{"formula": "the gas-phase dissociative electron attachment e⁻ + SbOCl2 → SbCl2 + O⁻", "xc": "r2SCAN-D4//ωB97X-D3(BJ)", "remark": "not checked against measurements", "thermochemical onset at 0 K [eV]": 1.65}
{"formula": "gas-phase dissociative ionization e⁻ + TiCl4(PMe3) → TiCl3(PMe3)⁺ + Cl + 2 e⁻", "xc": "ωB97M-V//ωB97X-D3(BJ)", "remark": "not checked against measurements", "thermochemical onset at 0 K [eV]": 10.13}
{"formula": "gas-phase ion-pair formation e⁻ + Mo(EtCp)(CO)(NO) → Mo(EtCp)(CO)⁺ + NO⁻ + e⁻", "xc": "B2GP-PLYP-D3(BJ)//ωB97X-D3(BJ)", "remark": "not checked against measurements", "thermochemical onset at 0 K [eV]": 10.16}
{"formula": "the gas-phase dissociative electron attachment e⁻ + InCl2(AsH3) → InCl2⁻ + AsH3", "xc": "B2GP-PLYP-D3(BJ)//ωB97X-D3(BJ)", "remark": "not checked against measurements", "thermochemical onset at 0 K [eV]": -2.92}
{"formula": "reaction PF4(g) + e⁻ → PF3(g) + F⁻(g)", "xc": "PBE0-D3(BJ)//ωB97X-D3(BJ)", "remark": "not checked against measurements", "thermochemical onset at 0 K [eV]": -0.75}
{"formula": "gas-phase ion-pair formation e⁻ + BMe2F → BMeF⁺ + CH3⁻ + e⁻", "xc": "PBE0-D3(BJ)//ωB97X-D3(BJ)", "remark": "not checked against measurements", "thermochemical onset at 0 K [eV]": 11.48}
{"formula": "gas-phase dissociative ionization e⁻ + InMe3(CO) → InMe2(CO)⁺ + CH3 + 2 e⁻", "xc": "r2SCAN-D4//ωB97X-D3(BJ)", "remark": "not checked against measurements", "thermochemical onset at 0 K [eV]": 8.11}
{"formula": "dissociative electron capture by gaseous TiCl3Br to give TiCl2Br⁻ and atomic chlorine", "xc": "CCSD(T)//ωB97X-D3(BJ)", "remark": "not checked against measurements; a large triples correction", "thermochemical onset at 0 K [eV]": 1.93}
{"formula": "dissociative electron attachment to gas-phase CF3CH=CHCF3 forming CF3CHCCF3⁻ + H", "case": "parent molecule: (E)-1,1,1,4,4,4-hexafluoro-2-butene", "xc": "ωB97M-V//ωB97X-D3(BJ)", "remark": "not checked against measurements", "thermochemical onset at 0 K [eV]": 2.08}
{"formula": "the gas-phase dissociative electron attachment e⁻ + GeH2Cl2 → GeH2Cl⁻ + Cl", "xc": "ωB97M-V//ωB97X-D3(BJ)", "remark": "not checked against measurements", "thermochemical onset at 0 K [eV]": 1.73}
{"formula": "the gas-phase dissociative ionization e⁻ + GeMe(NH2)2 → Ge(NH2)2⁺ + CH3 + 2 e⁻", "xc": "r2SCAN-D4//ωB97X-D3(BJ)", "remark": "not checked against measurements", "thermochemical onset at 0 K [eV]": 9.51}
{"formula": "gas-phase dissociative ionization e⁻ + Hdmae → (CH3)2NCHCH2OH + H⁺ + 2 e⁻", "case": "parent molecule: 2-dimethylaminoethanol", "xc": "ωB97M-V//ωB97X-D3(BJ)", "thermochemical onset at 0 K [eV]": 17.30}
{"formula": "gas-phase dissociative ionization e⁻ + GaMePh → GaPh + CH3⁺ + 2 e⁻", "xc": "r2SCAN-D4//ωB97X-D3(BJ)", "remark": "not checked against measurements", "thermochemical onset at 0 K [eV]": 11.58}
{"formula": "gas-phase dissociative electron attachment e⁻ + InMeF → InMe + F⁻", "xc": "PBE0-D3(BJ)//ωB97X-D3(BJ)", "remark": "not checked against measurements", "thermochemical onset at 0 K [eV]": 0.40}
{"formula": "gas-phase dissociative electron attachment e⁻ + Ru(CO)(PMe3) → Ru(PMe3)⁻ + CO", "xc": "PBE0-D3(BJ)//ωB97X-D3(BJ)", "remark": "not checked against measurements; a ground state's spin is unsure", "thermochemical onset at 0 K [eV]": 1.94}
{"formula": "gas-phase dissociative ionization e⁻ + AlH2(OtBu) → AlH(OtBu) + H⁺ + 2 e⁻", "xc": "PBE0-D3(BJ)//ωB97X-D3(BJ)", "remark": "not checked against measurements", "thermochemical onset at 0 K [eV]": 16.99}
{"formula": "reaction MnI(CO)2(g) + e⁻ → Mn(CO)2(g) + I⁻(g)", "xc": "B2GP-PLYP-D3(BJ)//ωB97X-D3(BJ)", "remark": "not checked against measurements; spin-contaminated", "thermochemical onset at 0 K [eV]": -0.19}
{"formula": "gas-phase dissociative ionization e⁻ + SiCpCl2 → SiCpCl⁺ + Cl + 2 e⁻", "xc": "CCSD(T)//ωB97X-D3(BJ)", "remark": "not checked against measurements", "thermochemical onset at 0 K [eV]": 10.70}
{"formula": "gas-phase dissociative electron attachment e⁻ + MoCl3(PMe3)2 → MoCl2(PMe3)2 + Cl⁻", "xc": "ωB97M-V//ωB97X-D3(BJ)", "remark": "not checked against measurements; a ground state's spin is unsure", "thermochemical onset at 0 K [eV]": 0.01}
{"formula": "H⁻ + AsBr2⁺ ion-pair channel of gas-phase AsHBr2 under electron impact", "xc": "CCSD(T)//ωB97X-D3(BJ)", "remark": "not checked against measurements", "thermochemical onset at 0 K [eV]": 10.42}
{"formula": "gas-phase dissociative electron attachment e⁻ + SiMe2(NH2) → SiMe2 + NH2⁻", "xc": "CCSD(T)//ωB97X-D3(BJ)", "remark": "not checked against measurements", "thermochemical onset at 0 K [eV]": 2.67}
{"formula": "gas-phase ion-pair formation e⁻ + SnH(OMe)3 → SnH(OMe)2⁻ + OCH3⁺ (rearranged) + e⁻", "xc": "r2SCAN-D4//ωB97X-D3(BJ)", "remark": "not checked against measurements", "thermochemical onset at 0 K [eV]": 7.95}
{"formula": "reaction CFBrI2(g) + e⁻ → CBrI2(g) + F⁻(g)", "xc": "CCSD(T)//ωB97X-D3(BJ)", "remark": "not checked against measurements", "thermochemical onset at 0 K [eV]": 0.90}
{"formula": "gas-phase electron-impact dissociative ionization e + VO(OH) → V(OH)⁺ + O + 2e", "xc": "PBE0-D3(BJ)//ωB97X-D3(BJ)", "remark": "not checked against measurements", "thermochemical onset at 0 K [eV]": 13.02}